CuMnRhSe4 (Imma)
functional: GGA-PBEsol
remark: not the ground state
DOS near EF (about ±0.4 eV): 0.476 states/eV per atom
near-EF spin polarization: -10.00 %
maximum site-projected spin moment: 2.806 Bohr magnetons

CaLa2CoBi (P4/mmm), neutral calcium antisite on the lanthanum site, 30-atom supercell
functional: HSE
DOS near EF (about ±0.4 eV): 0.476 states/eV per atom

TiSi4TaC6 (P3m1), neutral vacancy on the titanium sublattice, 48-atom supercell
functional: MS0
DOS near EF (about ±0.4 eV): 0.213 states/eV per atom

Y2Zr2N3 (P-1), neutral vacancy on the nitrogen sublattice (next to 3 Y and 3 Zr), 35-atom supercell
functional: HISS
DOS near EF (about ±0.4 eV): 0.335 states/eV per atom

Cu (C2/m), Fe substituting for Cu (site 1 of 2), 1 in 27
functional: r²SCAN
DOS near EF (about ±0.4 eV): 0.336 states/eV per atom
near-EF spin polarization: -19.25 %
M_tot per cell: 2.821 Bohr magnetons
maximum site-projected spin moment: 2.975 Bohr magnetons

La3Al2O7 (I4/mmm), strontium substituting for lanthanum (9-fold site), site fraction 1/12
functional: GGA-PBEsol
remark: doubtful
DOS near EF (about ±0.4 eV): 0.179 states/eV per atom

AuAg2Sn (P4/mmm), neutral vacancy on the silver sublattice, 32-atom supercell
functional: r²SCAN
DOS near EF (about ±0.4 eV): 0.313 states/eV per atom

Sc2HfRu3 (P-3m1), neutral ruthenium antisite on the hafnium site, 36-atom supercell
functional: HISS
DOS near EF (about ±0.4 eV): 0.408 states/eV per atom

SrLaO4 (C2/m)
functional: GGA-PBEsol
DOS near EF (about ±0.4 eV): 0.862 states/eV per atom
Voigt–Reuss–Hill shear modulus: 29.08 GPa
E_Hill: 77.32 GPa
Poisson's ratio from the Hill-averaged bulk and shear moduli: 0.329
aggregate compressional wave velocity VP: 4.725 km s⁻¹
polycrystalline shear wave velocity: 2.383 km s⁻¹

LaMn2Al2C (P4/mmm), neutral carbon antisite on the aluminum site, 24-atom supercell
functional: r²SCAN
DOS near EF (about ±0.4 eV): 0.531 states/eV per atom
near-EF spin polarization: 9.82 %

Co2Ga3 (P-3m1)
functional: TM
DOS near EF (about ±0.4 eV): 0.779 states/eV per atom

MnCo2Ge (Fm-3m), Zn substituting for Mn, 1 in 8
functional: LDA
DOS near EF (about ±0.4 eV): 0.503 states/eV per atom
near-EF spin polarization: 31.36 %
M_tot per cell: 34.98 Bohr magnetons
maximum site-projected spin moment: 2.888 Bohr magnetons

1T-TiSe2 (P-3m1), Pb substituting for Ti, 1 in 9
functional: mBEEF
DOS near EF (about ±0.4 eV): 0.278 states/eV per atom

alpha-CTa2 (P-3m1), neutral C vacancy, 27-atom cell
functional: GGA-PBEsol
DOS near EF (about ±0.4 eV): 0.410 states/eV per atom

Y2HfPt3Si4 (P-4m2), Ni substituting for Pt (8-fold site), 1 in 9
functional: GGA-PBEsol
remark: doubtful: it relaxed to a cell whose proportions differ from the given one's by over 8%
DOS near EF (about ±0.4 eV): 0.375 states/eV per atom

ZrIrPtZn (I-4m2)
functional: HSE
DOS near EF (about ±0.4 eV): 0.236 states/eV per atom